When the (11-20) surface of Sc3Ru2Au in P-3m1 is calculated with r2SCAN, the workfunction is 4.08 eV.
We ran r2SCAN on an intermetallic Sc2Ni2Zn(112) slab in Immm (no spin) and found that its workfunction is 3.79 eV.